First-principles data

compound & space group & system & theory & electron affinity (EA) [eV] \\
\hline
ordered Hf$_{0.5}$Ti$_{0.5}$S$_2$ (001) & P2$_1$ & 12.2 Å film & DFT (r2SCAN) & 4.76 \\
intermetallic CaCuBi (10$\bar{1}$0) & P6$_3$mc & 4.0 Å film & DFT (r2SCAN) & 2.95 \\
BeZn$_2$SSe$_2$ (100) & Imm2 & 7.6 Å film & DFT (PBEsol) & 3.40 \\
Cu2CdSiS4 & I-42m & (100) surface, 13.5 Å film & DFT (PBEsol) & 5.03 \\
HfZr$_2$Se$_2$Te$_4$ & Cm & atomically thin sheet, 1 layer & HSE03 & 4.84 \\
Li3Ba2NbN4 & C2/c & (001) surface, 4.8 Å film & r2SCAN+SOC & 0.84 \\
NaCN$_4$H$_3$O & Pmma & atomically thin sheet, 1 layer & HSE06+D3 & 1.31 \\
strontium iridium nickel oxide Sr$_2$IrNiO$_6$ & I4/m & (100)-oriented surface, 10.9 Å film & hybrid DFT (HSE06) & 4.43 \\
InGa2Sb3 & Cmc21 & (010) surface, 11.4 Å film & DFT (LDA) & 4.31 \\
ordered Zr$_{0.5}$Ti$_{0.5}$O$_2$ & - & (110) slab, about 7 Å thick ({100} on the underlying tetragonal axes), with S for the outermost O & DFT (PBEsol) & 5.84 \\
CdCN$_2$ (11$\bar{2}$0) & R$\bar{3}$m & 5.3 Å film & GAM & 2.80 \\
Zr$_3$S$_2$Se$_4$ & - & neutral vacancy on the Se sublattice (site 2 of 2) in a sheet, 27-atom cell & HISS & 4.80 \\
zirconium molybdenum selenide ZrMoSe$_4$ & - & atomically thin sheet & DFT (LDA) & 5.95 \\
sodium gold iodide NaAuI$_3$ & C2/m & (100)-oriented surface, 11.0 Å film & DFT (PBEsol) & 4.99 \\
LiBeN & P21/c & (001) surface, 11.8 Å film & PBEsol+D3(BJ) & 3.44 \\
rubidium copper vanadium sulfide Rb$_2$CuVS$_4$ & Fddd & (010)-oriented surface, 9.9 Å film & DFT (r2SCAN) & 3.92 \\